Computed values

At the DFT-HSE06 level, a neutral Au vacancy in SrAuBi (space group P63mc) (24-atom cell) shows a calculated occupied-unoccupied gap of 0.000 eV.

At the DFT-HSE06 level, a (001)-oriented slab of Zn3In (thickness t ≈ 8 Å) shows an electronic DOS in a window of about ±0.2 eV centered on the Fermi energy of 0.260 states/eV per atom.